Task: estimate the LDA result for Rb₂TeO₄ (space group I4/mmm) (remark: doubtful: it includes the strain energy of another functional's geometry).
Answer: formation energy from the elements -1.7 eV atom⁻¹

Q: What does SOGGA give for Al₂B₃P₄Sb (space group R3m)?
A: The formation energy from the elements is -0.1 eV atom⁻¹.